First-principles data

LaYAl2O6 in P4/mmm, 2 + 2 superlattice by DSH -> reflectance (589 nm) 10.42 %, real refractive index (589 nm) 1.954, extinction coefficient κ (λ = 589 nm) 0.000
MnNiSe2 in P-4m2 by optPBE-vdW -> reflectance (589 nm) 44.03 %, real refractive index (589 nm) 2.967, extinction coefficient κ (λ = 589 nm) 2.339, real refractive index (193 nm) 1.538, extinction coefficient κ (λ = 193 nm) 1.265